Calculated properties

Q: What does MEAM (force field) give for rock salt AlN (+2% strain along the [111] axis, no transverse cell relaxation)?
A: The wavenumber of the lowest-lying optical phonon at the Brillouin zone centre (negative if imaginary) is 396.9 cm^-1.

Task: estimate the DFT (PBE) result for L10 MnGa.
Answer: wavenumber of the lowest-lying optical phonon at the Brillouin zone centre (negative if imaginary) 182.3 cm^-1

Q: What does DFT (PBEsol) give for L12 NbRu<sub>3</sub> (space group Pm-3m, No. 221) (at p = 10 GPa)?
A: The wavenumber of the lowest-lying optical phonon at the Brillouin zone centre (negative if imaginary) is 156.4 cm^-1.

Q: What does PET-MAD-S 1.6 (machine-learned potential) give for TaWMo<sub>3</sub>P<sub>5</sub> (space group P3m1, No. 156)?
A: The wavenumber of the lowest-lying optical phonon at the Brillouin zone centre (negative if imaginary) is 80.80 cm^-1.

Q: What does DFT (PBE) give for TeMoO<sub>6</sub> (space group P4mm, No. 99) (remark: doubtful)?
A: The wavenumber of the lowest-lying optical phonon at the Brillouin zone centre (negative if imaginary) is -102.7 cm^-1.

Task: estimate the r²SCAN+SOC result for half-Heusler YPtSb (under biaxial strain of -1% in the (001) plane).
Answer: wavenumber of the lowest-lying optical phonon at the Brillouin zone centre (negative if imaginary) 128.7 cm^-1

Task: estimate the DFT (PBE) result for rhombohedral BaTiO<sub>3</sub> (+2% axial strain in the [0001] direction).
Answer: wavenumber of the lowest-lying optical phonon at the Brillouin zone centre (negative if imaginary) 146.3 cm^-1, average ε<sub>∞</sub> 5.338 and n<sub>∞</sub> (orientational average) 2.311
Measurements on unstrained BaTiO3 (P4mm) find an electronic permittivity of 5.76 (approximate, square of visible refractive index 2.4) and a refractive index of 2.4 (average).

Task: estimate the DFT (PBEsol) result for NiAs-type FeTe.
Answer: wavenumber of the lowest-lying optical phonon at the Brillouin zone centre (negative if imaginary) 120.6 cm^-1

Q: What does PET-OMAD-S (machine-learned potential) give for Ag<sub>2</sub>CuIn (space group Pmn2<sub>1</sub>, No. 31)?
A: The wavenumber of the lowest-lying optical phonon at the Brillouin zone centre (negative if imaginary) is 56.08 cm^-1.

Task: estimate the DFT (PBEsol) result for Pb<sub>3</sub>SiO (space group Pm-3m, No. 221).
Answer: wavenumber of the lowest-lying optical phonon at the Brillouin zone centre (negative if imaginary) -77.88 cm^-1

Task: estimate the AM05 result for ThNi2Ge2 (space group I4/mmm).
Answer: wavenumber of the lowest-lying optical phonon at the Brillouin zone centre (negative if imaginary) 49.42 cm^-1

Task: estimate the SevenNet-l3i5 (machine-learned potential) result for LiCuMn<sub>4</sub>S<sub>8</sub> (space group F-43m, No. 216).
Answer: wavenumber of the lowest-lying optical phonon at the Brillouin zone centre (negative if imaginary) 90.37 cm^-1

Task: estimate the DFT (LDA) result for CuO (space group P4<sub>2</sub>/mmc, No. 131) (+2.4% strain along the [001] axis, no transverse cell relaxation).
Answer: wavenumber of the lowest-lying optical phonon at the Brillouin zone centre (negative if imaginary) 173.9 cm^-1

Q: What does PET-MAD-S 1.6 (machine-learned potential) give for RhAl3 (space group Pm-3m)?
A: The wavenumber of the lowest-lying optical phonon at the Brillouin zone centre (negative if imaginary) is 147.1 cm^-1.

Task: estimate the DFT (PBEsol) result for MgScSe<sub>2</sub>I (space group I-4m2, No. 119) ([001]–[100] shear strain: +0.75%).
Answer: wavenumber of the lowest-lying optical phonon at the Brillouin zone centre (negative if imaginary) 34.52 cm^-1, average ε<sub>∞</sub> 5.927 and n<sub>∞</sub> (orientational average) 2.434

Task: estimate the DFT (PBE) result for ordered W<sub>0.5</sub>Mo<sub>0.5</sub>N (space group P-6m2, No. 187) (+2% (0001) biaxial strain, out-of-plane dimension fixed).
Answer: wavenumber of the lowest-lying optical phonon at the Brillouin zone centre (negative if imaginary) 89.37 cm^-1